formula  symmetry  case  experimental value  method  remark  result
Pt3VTe8  P2/m  -  -  LDA  -  DOS within ~0.4 eV of E_F 0.509 states/eV per atom; spin polarization around the Fermi energy 35.22 %; maximum spin magnetic moment on a single atom 1.676 Bohr magnetons
aluminum sulfide  R-3c  -  Al2S3 (P61): band gap = 4.1 eV  GGA-PBE  -  theoretical lowest direct bandgap 2.722 eV
Y3In5N8  Cmm2  -2.4% biaxial strain in the (001) plane  -  rVV10  -  theoretical E_g 1.36 eV
AlBiScLaO6  R3  -  -  PBE0  -  theoretical lowest direct bandgap 4.452 eV
Pb2ZrSnO6  P4mm  at 7.5 GPa  -  CHGNet 0.3.0 (machine-learned potential)  -  volume 13.9 Å^3/atom
Ge3Si5  Amm2  (100) plane strained biaxially by +2%, remaining dimensions unchanged  -  GGA-PBEsol  without LO-TO splitting  highest Γ-point phonon frequency 459 cm-1
Ga2In2AsSb3  Imm2  under 0.5 GPa pressure  -  r²SCAN  -  DOS within ~0.2 eV of E_F 0.446 states/eV per atom
Zn2STe  R3m  -  -  GGA-PBE  -  elastic stiffness coefficient c33 103.6 GPa; elastic stiffness coefficient c44 22.11 GPa; ν_H 0.291; longitudinal sound speed in the polycrystalline material 4.232 km s⁻¹; shear sound speed (polycrystalline) 2.297 km s⁻¹; θ_D from elastic constants 261.2 K